DFT results

crystal  space group  method  result
hexagonal TiScC2  #194  r²SCAN  G-modulus 142 GPa; E-modulus 343 GPa; Poisson's ratio σ 0.21; D_calc 4.27 g/cc; bulk modulus 196 GPa; universal elastic anisotropy (A_U) 0.04
triclinic C28H28CuN2O8  #2  r²SCAN+rVV10  second-order elastic constant C44 5.7 GPa; second-order elastic constant C55 4.4 GPa; second-order elastic constant C66 4.6 GPa; second-order elastic constant C14 -3.0 GPa; second-order elastic constant C15 -1.0 GPa; second-order elastic constant C16 2.6 GPa
tetragonal Bi3GaPd12  #123  r²SCAN  second-order elastic constant C11 190 GPa; second-order elastic constant C12 122 GPa; second-order elastic constant C13 130 GPa; second-order elastic constant C33 188 GPa; second-order elastic constant C44 50.6 GPa; second-order elastic constant C66 40.5 GPa
orthorhombic MnCu2GeS4  #31  r²SCAN  formation energy per atom -0.59 eV per atom
rhombohedral K6OCl4  #167  r²SCAN+rVV10 shifted to the HSE06 gap  long-wavelength refractive index 1.57; electronic contribution to the dielectric constant 2.46; refractive index at 589 nm 1.59; long-wavelength Δn 0.002; 589 nm birefringence 0.002; Abbe no. 33
orthorhombic Pd2Mg10La  #69  r²SCAN  Drude plasma frequency 3.96 eV; root-mean-square Fermi velocity 5.16 ×10⁵ m/s; resistivity–mean free path product (ρλ) 17.9 ×10⁻¹⁶ Ω m²; minimum unscreened plasma frequency 3.59 eV; largest principal plasma frequency 4.50 eV; resistivity–mean free path product along the best axis 14.4 ×10⁻¹⁶ Ω m²
tetragonal CuPt3Ba2Ge4  #115  r²SCAN  atomic volume 20.7 Å^3/atom
orthorhombic RhPd2S2  #72  r²SCAN  absorption cross section per particle volume (C_abs/V) for a small sphere immersed in water, 400 to 700 nm 15 μm²/μm³; absorption cross section per particle volume (C_abs/V) for a small sphere immersed in water, 700 to 1350 nm 4.5 μm²/μm³